Relaxed structures from a DFT study of the gas-phase reaction WCl5 + Si(OSiH3)3 → WCl4 + SiCl(OSiH3)3; second reactant: a molecular model of an E′ centre, surface modeled: silica

They can include metastable forms and fragments. Learned potentials proposed many of the starting structures.

The products' complex (5 Cl, 9 H, 3 O, 4 Si and 1 W atoms, triplet), relaxed in ωB97X-D3(BJ):
22
pbc="F F F"
W 1.463 2.629 0.185
Cl 0.79 1.548 2.074
Cl 1.766 0.214 -0.808
Cl 1.229 4.714 1.066
Cl 3.672 2.755 -0.239
Cl 0.063 2.953 -1.556
Si 1.263 -1.898 2.315
H 0.566 -1.329 3.49
H 2.565 -1.229 2.096
H 1.46 -3.355 2.499
O 0.31 -1.705 0.977
Si 0.024 -0.876 -0.353
O -1.183 0.162 -0.233
Si -2.301 0.831 0.788
H -2.081 2.291 0.851
H -3.638 0.539 0.219
H -2.173 0.216 2.13
O -0.17 -1.851 -1.612
Si -0.778 -1.683 -3.144
H -2.258 -1.627 -3.079
H -0.249 -0.435 -3.745
H -0.34 -2.863 -3.923

The reactants' complex (5 Cl, 9 H, 3 O, 4 Si and 1 W atoms, triplet), relaxed in ωB97X-D3(BJ):
22
pbc="F F F"
W 1.853 -0.582 -1.069
Cl 1.884 -1.589 -3.155
Cl 1.546 1.443 -2.048
Cl 1.787 0.438 1.027
Cl 1.446 -2.593 -0.113
Cl 4.094 -0.59 -0.99
Si -0.558 2.873 1.003
H -1.616 3.911 0.936
H 0.638 3.326 0.26
H -0.227 2.592 2.419
O -1.177 1.517 0.289
Si -1.4 -0.06 0.094
O -1.07 -0.974 1.372
Si -0.49 -1.174 2.908
H 0.766 -1.953 2.864
H -0.273 0.146 3.542
H -1.523 -1.925 3.663
O -0.397 -0.571 -1.197
Si -1.139 -0.989 -2.682
H -2.572 -0.675 -2.463
H -0.599 -0.135 -3.752
H -0.972 -2.435 -2.911
